## orthorhombic BaMgO$_{2}$ (space group Pmma)
DFT (PBEsol) results
highest zone-centre vibration of the computed cell: 578.3 cm⁻¹

## InAl2As2Sb (space group Imm2)
DFT (PBEsol) results
highest zone-centre vibration of the computed cell: 347.8 cm⁻¹

## Mg2NiO3 (space group Immm), -1% uniaxial strain along [100]
MACE-MPA-0 (machine-learned potential) results
highest zone-centre vibration of the computed cell: 519.2 cm⁻¹
energy relative to the unstrained cell: 0.832 meV/atom
uniaxial stress, positive in tension: -2.769 GPa

## NiO (space group R-3m), -3% uniaxial strain along [1-100]
HSE06 hybrid DFT results
highest zone-centre vibration of the computed cell: 564.2 cm⁻¹
largest spin moment on one atom: 1.696 μB
energy relative to the unstrained cell: 6.927 meV/atom
uniaxial stress, positive in tension: -8.003 GPa
lab value: unstrained NiO (rhombohedral, R-3m): ordered moment = 2 μB (for Ni, neutron diffraction)

## orthorhombic ordered GaAs$_{0.75}$P$_{0.25}$ (space group Amm2)
PET-OMat-S+D3(BJ) (machine-learned potential) results
highest zone-centre vibration of the computed cell: 355.6 cm⁻¹
energy of mixing from GaAs and GaP in the P42/mnm structure: 5.833 meV/atom

## rhombohedral CdHfO$_{3}$ (space group R3c)
MACE-MPA-0 (machine-learned potential) results
highest zone-centre vibration of the computed cell: 738.9 cm⁻¹

## BeGeAs2 (space group I-42d)
HISS results
highest zone-centre vibration of the computed cell: 563.4 cm⁻¹

## Cs2AgCuTe2 (space group Amm2, No. 38)
r2SCAN meta-GGA results
highest zone-centre vibration of the computed cell: 171.2 cm⁻¹

## monoclinic Sc$_{8}$Li$_{3}$Mg (space group Cm)
SevenNet-l3i5 (machine-learned potential) results
highest zone-centre vibration of the computed cell: 311.9 cm⁻¹

## tetragonal GeO$_{2}$ (space group I-42d)
r2SCAN+D3(BJ) results
highest zone-centre vibration of the computed cell: 940.7 cm⁻¹

## W4AlB (space group I422)
PET-OMat-S (machine-learned potential) results
highest zone-centre vibration of the computed cell: 492.8 cm⁻¹
energy of mixing from W2B and W2Al in the I4/mcm structure: 99.15 meV/atom

## cubic Y$_{3}$GeC (space group Pm-3m)
PET-OMat-S (machine-learned potential) results
highest zone-centre vibration of the computed cell: 498.5 cm⁻¹

## rhombohedral BaCN$_{2}$ (space group R-3m)
r2SCAN meta-GGA results
highest zone-centre vibration of the computed cell: 2033 cm⁻¹

## tetragonal Ca$_{2}$AuSb (space group I4/mmm)
DFT (PBEsol) results
highest zone-centre vibration of the computed cell: 226.3 cm⁻¹

## LaNb2Ru3 (space group P4/mmm)
MACE-MPA-0 (machine-learned potential) results
highest zone-centre vibration of the computed cell: 208.1 cm⁻¹

## tetragonal ordered Hf$_{0.5}$Zr$_{0.5}$SiO$_{4}$ (space group I-4m2)
DFT (PBEsol) results
highest zone-centre vibration of the computed cell: 1000 cm⁻¹

## monoclinic Ca$_{2}$ZnH$_{3}$O$_{3}$F$_{3}$ (space group Cm)
r2SCAN meta-GGA results
highest zone-centre vibration of the computed cell: 3590 cm⁻¹

## triclinic SrAl$_{2}$Ga$_{2}$S$_{7}$ (space group P-1)
DFT (PBEsol) results
highest zone-centre vibration of the computed cell: 501.1 cm⁻¹
energy of mixing from SrGa4S7 and SrAl4S7 in the C2/c structure: 2.090 meV/atom

## monoclinic Ag$_{2}$HgGeTe$_{2}$S$_{2}$ (space group C2)
DFT (PBEsol) results
highest zone-centre vibration of the computed cell: 345.6 cm⁻¹
energy of mixing from Ag2HgGeS4 and Ag2HgGeTe4 in the I-42m structure: 10.69 meV/atom

## triclinic AgInBr$_{2}$I$_{2}$ (space group P1)
DFT (PBEsol) results
highest zone-centre vibration of the computed cell: 215.0 cm⁻¹

## CsRbAu2Cl2F4 (space group Cm)
r2SCAN meta-GGA results
highest zone-centre vibration of the computed cell: 584.2 cm⁻¹
energy of mixing from CsAuClF2 and RbAuClF2 in the C2/m structure: 1.137 meV/atom

## BaSrSc2Te6 (space group Cm)
PET-OMat-S (machine-learned potential) results
highest zone-centre vibration of the computed cell: 203.9 cm⁻¹
energy of mixing from BaScTe3 and SrScTe3 in the C2/m structure: 1.977 meV/atom

## cubic ordered NaCl$_{0.75}$Br$_{0.25}$ (space group Pm-3m)
DFT (PBEsol) results
highest zone-centre vibration of the computed cell: 196.5 cm⁻¹

## monoclinic Zn$_{2}$Sn$_{2}$BiP$_{2}$As (space group C2)
DFT (PBEsol) results
highest zone-centre vibration of the computed cell: 307.2 cm⁻¹
energy of mixing from Zn2Sn2P3As and Zn2Sn2Bi3As in the C2 structure: 34.93 meV/atom

## triclinic Pd$_{2}$AgZn (space group P-1)
PET-MAD-S 1.6 (machine-learned potential) results
highest zone-centre vibration of the computed cell: 220.1 cm⁻¹

## orthorhombic SrSn$_{4}$SeS$_{4}$ (space group Imm2)
DFT (PBEsol) results
highest zone-centre vibration of the computed cell: 234.7 cm⁻¹

## monoclinic KCP (space group Cc)
DFT (PBEsol) results
highest zone-centre vibration of the computed cell: 1218 cm⁻¹

## monoclinic Li$_{2}$SiS$_{3}$ (space group Cc)
r2SCAN meta-GGA results
highest zone-centre vibration of the computed cell: 595.7 cm⁻¹

## monoclinic SrLaI$_{5}$ (space group C2/c)
r2SCAN meta-GGA results
highest zone-centre vibration of the computed cell: 138.8 cm⁻¹

## Mn3PtAs (space group P-4m2)
SevenNet-0 (machine-learned potential) results
highest zone-centre vibration of the computed cell: 317.1 cm⁻¹

## tetragonal Li$_{2}$PbGeS$_{4}$ (space group I-42m)
HSE06 hybrid DFT results
highest zone-centre vibration of the computed cell: 399.0 cm⁻¹

## monoclinic BiSb$_{3}$S$_{4}$F$_{4}$ (space group Pm)
r2SCAN+D3(BJ) results
highest zone-centre vibration of the computed cell: 353.9 cm⁻¹